Ta-Pd compound Ta2Pd [Fmmm, no. 69] by optB88-vdW → calculated electronic band gap 0.00 eV
Ba2PdH4 [I4/mmm] by r2SCAN0+SOC → calculated electronic band gap 2.96 eV
MnVF6 (manganese vanadium fluoride) [R-3, no. 148] by PBEsol+DMFT → calculated electronic band gap 2.28 eV
Cu2ZnSnS3Se [P1] by r²SCAN → calculated electronic band gap 0.37 eV
CsLiTeBr5Cl [P1, no. 1] by r²SCAN → calculated electronic band gap 2.90 eV
K2Na2HfTe4 (potassium sodium hafnium telluride) [C222, no. 21] by HSE → calculated electronic band gap 2.75 eV
Mg-La-Pt-Zn compound MgLaPt2Zn2 [P-3m1, no. 164] by vdW-DF2 → calculated electronic band gap 0.00 eV
InAu2Sb [Pm], -0.75% uniaxial strain along [010] by HSE (remark: doubtful: it relaxed to a cell whose proportions differ from the given one's by over 8%) → calculated electronic band gap 0.00 eV
Sc2N [P-3m1] by AM05 → calculated electronic band gap 0.00 eV
HfSiC2 [P3m1] by PBEsol+SOC → calculated electronic band gap 1.15 eV
HfThBr8 (hafnium thorium bromide) [I-4m2, no. 119], on the lattice of HfThCl8 by CAM-B3LYP+SOC → calculated electronic band gap 6.22 eV
LiGaSeS [I212121, no. 24], +1.5% biaxial strain in the (001) plane, other dimensions held by HSEsol → calculated electronic band gap 3.58 eV
K3GeSe3 [C2/m], -2.4% biaxial strain in the (010) plane by GW (G₀W₀@r2SCAN) → calculated electronic band gap 3.74 eV
Rh-Zn-In compound Rh2ZnIn [P4/mmm, no. 123], +2% biaxial strain in the (110) plane by HSE → calculated electronic band gap 0.00 eV
Fe3PbSb2 [P-6m2] by HSE → calculated electronic band gap 0.00 eV
SrBi2O6 [P-31m] by HSE → calculated electronic band gap 2.77 eV; vs measured: optical gap 1.93 eV (diffuse reflectance)
ScRhTe (scandium rhodium telluride) [F-43m, no. 216] by HSEsol+SOC → calculated electronic band gap 0.85 eV
Sr4Zn [I4/mmm] by HSE → calculated electronic band gap 0.00 eV
HfSnGe2O8 [C2/m, no. 12] by LAK → calculated electronic band gap 2.94 eV
ordered Cd0.4Zn0.6O [Cm, no. 8] by LMBJ → calculated electronic band gap 1.97 eV; vs measured: Cd0.4Zn0.6O (alloy, wurtzite, P63mc): optical gap 2.95 eV (direct, electrodeposited polycrystalline film, optical transmission)
Hg3Se2Te [P3m1] by sX-LDA → calculated electronic band gap 0.00 eV
strontium titanium oxide (SrTiO3) [R-3, no. 148], -1.5% biaxial strain in the (10-10) plane by optB88-vdW+U → calculated electronic band gap 4.00 eV; vs measured: unstrained SrTiO3 (cubic perovskite, Pm-3m): band gap 3.1 eV
Ba-Ca-La compound Ba10CaLa [I4/mmm, no. 139], +2% biaxial strain in the (100) plane by r2SCAN+SOC → calculated electronic band gap 0.00 eV
cadmium aluminum sulfide (CdAl2S4) [P-42m, no. 111] by HSE → calculated electronic band gap 3.48 eV; vs measured: CdAl2S4 (tetragonal, I-4): band gap 4.2 eV (approximate)
ordered Cd0.25Zn0.5Hg0.25Se0.25Te0.75 [Cm, no. 8] by GGA-PBEsol → calculated electronic band gap 0.28 eV
WNi2Cu [P4/mmm] by HSE → calculated electronic band gap 0.00 eV
K4SiCN4 [C2/m, no. 12] by SCAN0 → calculated electronic band gap 3.30 eV
half-Heusler YPdSb, -3.6% biaxial strain in the (001) plane by LDA (VWN) (remark: doubtful: the gap is so narrow that the bands may be crossed or inverted) → calculated electronic band gap 0.10 eV
In3P2Sb [Cm, no. 8] by HSE → calculated electronic band gap 0.19 eV
CdAlB4 [P6/mmm] by HSE → calculated electronic band gap 0.00 eV
La3CoSn [Pm-3m], +1.6% biaxial strain in the (111) plane, other dimensions held by LDA → calculated electronic band gap 0.00 eV
Al3Rh3Ni2PdZn3 [Imm2, no. 44] by r²SCAN → calculated electronic band gap 0.00 eV